## S4 Se2 Sn3, nanosheet, uniaxial strain of -0.75% in the sheet plane, transverse to the shortest primitive vector
PBE+D3 results
ionization potential: 6.22 eV

## S2 Sn1 Zn1, nanosheet
DFT-PBE results
remark: doubtful
ionization potential: 6.04 eV

## Ge1 S2 Sn1, nanosheet, uniaxial strain of -1.5% in the sheet plane, transverse to the shortest primitive vector
DFT-PBE results
ionization potential: 4.78 eV

## S2 Ti1, nanosheet, with the lattice vectors of ZrS<sub>2</sub>
DFT-PBEsol results
ionization potential: 6.31 eV

## Bi2 Se2 Te1, nanosheet
DFT (r2SCAN) results
ionization potential: 6.21 eV

## InSe, sheet, +2% biaxial strain in its plane
DFT (LDA) results
ionization potential: 6.00 eV

## As2 Se3, nanosheet, uniaxially strained by +2.4% along a shortest lattice vector, transverse dimensions unchanged
DFT-PBEsol results
ionization potential: 5.28 eV

## Cl6 Co1 Cr1, nanosheet
DFT (LDA) results
ionization potential: 6.37 eV

## Mo2 O8 Zr1, nanosheet, uniaxial strain of +0.8% in the sheet plane, transverse to the shortest primitive vector
DFT-PBEsol results
ionization potential: 8.82 eV

## Bi2 In1 Sb1 Te6, nanosheet
PW91 results
remark: doubtful
ionization potential: 5.25 eV

## Mo2 S1 Se3, nanosheet, both in-plane lattice constants changed by +2.25%
HSE06@PBE results
remark: doubtful
ionization potential: 5.50 eV

## Cl6 Co1 Ir1, nanosheet
DFT-PBE results
ionization potential: 6.32 eV